Computed values

Q: What does MACE-MPA-0 (machine-learned potential) give for CsBiS2 in R-3m?
A: The mean atomic volume is 31.7 A^3/atom.

Q: What does GGA-PBEsol give for SnMg3K2P4 in C222, no. 21?
A: The Voigt–Reuss–Hill shear modulus is 10.91 GPa, the isotropic Young's modulus in the Voigt–Reuss–Hill (VRH) scheme is 28.61 GPa, the νH is 0.312, the longitudinal sound velocity vl (polycrystalline) is 3.921 km/s and the polycrystalline transverse sound velocity is 2.050 km/s.

Q: What does HSE06 give for MgCsN3O6 in R3, no. 146?
A: The lowest optical phonon frequency at Γ (imaginary shown as negative) is 78.78 cm-1.

Q: What does vdW-DF3-opt2 give for MgPd2Pt in P4/mmm, no. 123?
A: The calculated band-gap energy is 0.00 eV.

Q: What does PBEsol+D3(BJ) give for Si5GeSn4 in I-4m2 (remark: without LO-TO splitting)?
A: The highest phonon wavenumber at q = 0 (without LO–TO splitting) is 369 cm-1.

Task: estimate the GGA-PBEsol result for ZnInTlSiTe4 in I222, no. 23 (+1.5% uniaxial strain along [100], other dimensions held).
Answer: strain energy Es 1.318 meV per atom and stress along the uniaxial loading direction (positive for tension) 0.962 GPa

Task: estimate the r²SCAN result for Ba3BPO3 in P63/mmc, no. 194.
Answer: calculated smallest direct gap 2.016 eV

Task: estimate the r²SCAN result for YScLi2Se4 in P2/m, no. 10.
Answer: harmonic mean of the directional hole effective masses 0.623 m0

Q: What does TPSS give for CsLuGaF7 in Amm2 (remark: doubtful: it includes the strain energy of another functional's geometry)?
A: The formation energy per atom is -3.18 eV per atom.

Q: What does PET-OMat-S (machine-learned potential) give for La2PSe in P4/mmm, no. 123?
A: The Voigt–Reuss–Hill shear modulus is 37.96 GPa, the isotropic Young's modulus in the Voigt–Reuss–Hill (VRH) scheme is 96.66 GPa, the elastic stiffness coefficient c11 is 119.1 GPa, the elastic stiffness coefficient c12 is 71.13 GPa, the elastic stiffness coefficient c13 is 21.57 GPa and the elastic stiffness coefficient c33 is 172.3 GPa.

Q: What does HSE06 give for Zn2Cd2CaTe5 in R3m, no. 160 (+1.5% uniaxial strain along [0001])?
A: The average lateral strain is -0.433 %.

Task: estimate the GGA-PBEsol result for PbTi2 in Cmcm, no. 63.
Answer: mean atomic volume 18.5 A^3/atom